DFT results

* Pd2NiSn4(10-11) slab (R-3m, no. 166), film thickness 10.8 Å: MACE-MPA-0 (machine-learned potential) surface energy 0.67 J m⁻²
* Ag5Se2S(100) slab (Imm2, no. 44), film thickness 10.9 Å: HSE06 N(E) within ~0.2 eV of EF 0.362 states/eV per atom
* CaSnO3 (calcium metastannate) (R-3, no. 148), copper-on-calcium substitution, sublattice concentration 1/8: PBEsol ΔE_sub 6.61 eV
* BaNi3Ge2 (P6_3/mmc, no. 194), gallium-on-germanium substitution, sublattice concentration 1/12: r2SCAN cell parameter a 4.029 angstrom, lattice constant c 15.16 angstrom, doped-site bond distance d_avg, averaged over the 4 nearest neighbours 2.400 angstrom, volume change per atom 0.172 %
* Y8Ge5Te (I-4): HSE12s N(E) within ~0.4 eV of EF 0.635 states/eV per atom
* Y8BTe4S3 (R-3m), Se substituting for S, 1 in 6: PBEsol ΔE_sub 0.60 eV
* Ba2Cu3O5(010) slab (Immm, no. 71), film thickness 3.9 Å: HSE06 calculated band gap Eg 0.00 eV
* Pd5Cu4 (I4/mmm): PET-OMat-S (machine-learned potential) ΔEf -0.09 eV/atom
* Nb2SSeTe2 (P3m1), neutral Se-on-Te antisite (site 1 of 2), 24-atom cell, from the pure elements: HSE06+D3(BJ) (remark: doubtful: it includes the strain energy of another functional's geometry) E_form -0.74 eV
* FeCoP4 (P2/m, no. 10), neutral phosphorus vacancy defect (next to 1 Co, 2 Fe and 1 P), simulation box of 24 atoms: WC N(E) within ~0.4 eV of EF 0.349 states/eV per atom, degree of spin polarisation around EF -1.75 %, total spin moment per cell 0.774 Bohr magnetons, highest spin magnetic moment among all atomic sites 0.363 Bohr magnetons
* K3Au3As2 (R-3m), neutral Au-on-As antisite, 32-atom cell, from the pure elements: HSE06 (remark: doubtful: it includes the strain energy of another functional's geometry) E_form 1.90 eV
* Nb4NiInC2 (P-6m2, no. 187), neutral native niobium interstitial, simulation box of 32 atoms: r2SCAN N(E) within ~0.4 eV of EF 0.508 states/eV per atom